Simulation summary

At the DFT (r2SCAN) level, ZrVSi2 in Pmmm, no. 47 shows a formation energy of -0.33 eV per atom.
At the DFT (PBEsol) level, LaBiAl2O6 in R32, no. 155 shows a formation energy of -2.75 eV per atom.
According to DFT (PBEsol), Li2TaNbO6 in P4/mmm has a formation energy of -2.58 eV per atom.
According to DFT (PBEsol), Sc4Al3Ru in Im-3m, no. 229 has a formation energy of -0.50 eV per atom.
According to PET-OMat-S (machine-learned potential), HfTa3CN3 in Amm2 has a formation energy of -1.10 eV per atom.
According to AM05, PbSi3Ge4 in Amm2, no. 38 (remark: doubtful: it includes the strain energy of another functional's geometry) has a formation energy of 0.16 eV per atom.
According to MACE-MPA-0 (machine-learned potential), MoAg in P-6m2, no. 187 has a formation energy of 0.55 eV per atom.
At the AM05 level, WC-type molybdenum mononitride in P-6m2, no. 187 (remark: doubtful: it includes the strain energy of another functional's geometry) shows a formation energy of -0.42 eV per atom. In experiments on MoN (phase not stated), the formation enthalpy is -70 kJ/mol.
At the PET-MAD-S 1.6 (machine-learned potential) level, Hf2GeSiTe2 in P-4m2 (remark: doubtful: it relaxed to a cell whose proportions differ from the given one's by over 8%) shows a formation energy of -0.78 eV per atom.
At the DFT (r2SCAN) level, ZrHfO4 in P4/mmm, no. 123 (remark: doubtful: it includes the strain energy of another functional's geometry) shows a formation energy of -3.80 eV per atom.
At the MACE-MPA-0 (machine-learned potential) level, HfZrTi2Se8 in P422, no. 89 shows a formation energy of -0.93 eV per atom.
According to PET-OMat-S+D3(BJ) (machine-learned potential), Sc3InGa2N6 in P3m1, no. 156 has a formation energy of -1.07 eV per atom.